KAg₂PS₄ in I4̄2m; DFT-PBE; energy of formation -0.48 eV/atom
MnV₂O₄ in Fd3̄m; LAK; computed least direct gap 0.79 eV
dysprosium(III) sulfide in Pnma, r²SCAN-relaxed geometry; G0W0@HSE06 (remark: 4f levels left out); computed band gap 2.07 eV; vs experiment: band gap 1.77 eV (orthorhombic)
cesium nitrate-II, r²SCAN-relaxed geometry; diffusion Monte Carlo; cohesive energy 3.64 eV per atom